DFT results

| formula | symmetry | functional | lowest Γ-point phonon frequency excluding acoustic modes (imaginary reported as negative) [cm-1] |
|---|---|---|---|
| TaCo2Ag | P4/mmm | PET-OMat-S (machine-learned potential) | 91.28 |
| Li₁₂Bi₄SO₁₁ | Amm2, #38 | MACE-MPA-0 (machine-learned potential) | -110.3 |